Simulation summary

Compound; Space group; experimental value; Functional; Formation energy from the elements [eV atom⁻¹]
trigonal Cs₂NaGaF₆; No. 164; -; r²SCAN; -3.03
monoclinic AgFeCrF₇; No. 9; -; r²SCAN+rVV10; -2.54
orthorhombic CsYMgTeSe₂; No. 63; -; r²SCAN+rVV10; -1.68
monoclinic AgInSn₂S₆; No. 12; -; HSE; -0.46
monoclinic Ta₄B₂O₁₃; No. 5; -; GGA-PBE; -2.69
Be2(CO3)Br2; P321; -; r²SCAN+rVV10; -1.64
Th6GeSi2; I4/mcm; -; r²SCAN; -0.58
hexagonal La₂NS; No. 194; -; r²SCAN+rVV10; -2.00
tetragonal Li₂SrGe₂; No. 139; -; r²SCAN; -0.51
monoclinic TlAgW₂O₈; No. 3; -; r²SCAN; -1.74
monoclinic K₂TiS₃; No. 12; -; r²SCAN; -1.49
orthorhombic manganese(IV) oxide; No. 63; MnO2 (pyrolusite, β, P42/mnm): formation enthalpy -520.03 kJ/mol, or -1.7966 eV/atom; r²SCAN+U; -1.61
La3WO6(BO3); P63; -; r²SCAN; -3.32
NiMn2Cr2O8; C2/m; -; r²SCAN; -1.97
hexagonal Pr₂Dy₃Au₄; No. 193; -; r²SCAN; -0.76
triclinic Mn₁₁Fe₈CoB₁₉; No. 1; -; r²SCAN; -0.36